Calculated properties

We ran r2SCAN+rVV10 on indium gallium tin sulfide (InGaSn2S5) (Cmc21, orthorhombic) and found that its valence band DOS mass is 0.73 m₀, its NV (300 K) is 1.6e+19 per cm³ and its energy separation ΔE to the next valence band is 0.75 eV. We ran r2SCAN+rVV10 on C14H13O5P (P-1, triclinic) and found that its energy above the convex hull is 148 meV per atom, its energy of cohesion is 5.16 eV atom⁻¹ and its crystal density is 1.54 g/cm3. When the Ta-W compound Ta4W3 (I4/mmm, tetragonal) is calculated with DFT-r2SCAN, the average Bader volume of Ta is 16.1 Å^3 and the average Bader volume of W is 18.2 Å^3. When yttrium zinc fluoride (YZnF5) (C2/c, monoclinic) is calculated with DFT-r2SCAN, the me* is 0.59 m₀. When potassium yttrium titanium oxide (KYTi2O6) (C2/c, monoclinic) is calculated with DFT-r2SCAN, the calculated band gap is 4.50 eV. When Ba3CeInS6 (R-3c) is calculated with r2SCAN+rVV10, the distance between the nearest indium and sulfur atoms is 2.65 Å, the distance between the nearest cerium and sulfur atoms is 2.86 Å and the distance between the nearest barium and sulfur atoms is 3.18 Å. When the Cr-Co-Ni compound CrCo3Ni (P-1, triclinic) is calculated with DFT-r2SCAN, the magnetic moment at the Cr site is -2.56 μB and the magnetic moment at the Ni site is 0.58 μB. We ran r2SCAN+rVV10 on C6H2Ag2N2O4 (P43, tetragonal) and found that its energy above the convex hull is 264 meV per atom, its energy of cohesion is 5.24 eV atom⁻¹ and its crystal density is 3.80 g/cm3.